Calculations on the reaction Si2H6(g) + H* → SiH3* + SiH4(g) (exchange with a surface group; the molecule's Si atom gives one of its own H atoms to the leaving group, and takes the surface's) at a surface Si atom on H-covered Si(111) (1.15 nm² cell) with transition-state theory on HSE06-D3(BJ)//r2SCAN+rVV10 (remark: not checked against measurements; a higher saddle may lie on the way) yield a log10 of the gas-surface reaction rate in s⁻¹ per free site at a reactant gas pressure of 1 Torr and 400 °C of -8.1, a log10 of the gas-surface reaction rate in s⁻¹ per free site at a reactant gas pressure of 1 Torr and 600 °C of -5.5, a log10 of the gas-surface reaction rate in s⁻¹ per free site at a reactant gas pressure of 1 Torr and 800 °C of -3.9, a log10 of the gas-surface reaction rate in s⁻¹ per free site at a reactant gas pressure of 1 Torr and 1000 °C of -2.7, a log10 of the surface reaction rate constant in s⁻¹, starting from the adsorbed state, at 400 °C of -0.8 and a log10 of the surface reaction rate constant in s⁻¹, starting from the adsorbed state, at 600 °C of 2.1.

With transition-state theory on rev-vdW-DF2//r2SCAN+rVV10, we obtain for the reaction O-H* + SiH3(NSi2H6) → O-SiH2(NSi2H6)* + H2 (first ligand exchange) on non-crystalline SiO2 with 4.1 surface OH per nm² (surface cell area 1.45 nm²) (remark: r2SCAN+rVV10 missed its lab check on barriers; one patch of a glass that a learned potential made) a log10 of the gas-surface reaction rate in s⁻¹ per free site at a reactant gas pressure of 1 Torr and 100 °C of -10.2, a log10 of the gas-surface reaction rate in s⁻¹ per free site at a reactant gas pressure of 1 Torr and 200 °C of -8.2, a log10 of the gas-surface reaction rate in s⁻¹ per free site at a reactant gas pressure of 1 Torr and 300 °C of -6.9, a log10 of the gas-surface reaction rate in s⁻¹ per free site at a reactant gas pressure of 1 Torr and 400 °C of -6.0, a log10 of the surface reaction rate constant in s⁻¹, starting from the adsorbed state, at 100 °C of -5.9 and a log10 of the surface reaction rate constant in s⁻¹, starting from the adsorbed state, at 200 °C of -2.2.

With transition-state theory on r2SCAN+rVV10, we obtain for the reaction SiHCl3(g) → SiHCl2* + Cl* (dissociative adsorption) at the two atoms of one dimer (bare Ge and bare Ge) on Si0.5Ge0.5(001) 2×1 surface with spectator H adatoms away from the reaction site, its in-plane lattice fixed to that of Si (−2.0% strain) (surface cell area 2.36 nm²) (remark: this method missed its lab check on barriers; one random arrangement of the alloy) a log10 of the gas-surface reaction rate in s⁻¹ per free site at a reactant gas pressure of 1 Torr and 400 °C of 0.3, a log10 of the gas-surface reaction rate in s⁻¹ per free site at a reactant gas pressure of 1 Torr and 600 °C of 0.5, a log10 of the gas-surface reaction rate in s⁻¹ per free site at a reactant gas pressure of 1 Torr and 800 °C of 0.7, a log10 of the gas-surface reaction rate in s⁻¹ per free site at a reactant gas pressure of 1 Torr and 1000 °C of 0.8, a log10 of the surface reaction rate constant in s⁻¹, starting from the adsorbed state, at 400 °C of 8.3 and a log10 of the surface reaction rate constant in s⁻¹, starting from the adsorbed state, at 600 °C of 9.1.